[DFT (r2SCAN)] orthorhombic N3VW2 (space group No. 38): longest distance from N to its first shell of neighbours = 2.178 Å
[HSE06@PBE] monoclinic Ge3N8SiSn2 (space group No. 6), uniaxial ε_[100] = +3%, ε⊥ = 0: theoretical smallest direct gap = 2.498 eV